Simulation summary

| Formula | Method | Hirshfeld charge on the Zr in the first product [e] | O-H distance (new bond in the second product) [Å] | O-H Mayer bond order (new bond in the second product) | Hirshfeld charge on the O in the second product [e] |
|---|---|---|---|---|---|
| the gas-phase abstraction Zr(N(CH3)2)4 + OH → Zr(CH3NCH2)(N(CH3)2)3 + H2O | ωB97X-D3(BJ) | 0.63 | 0.96 | 1.00 | -0.33 |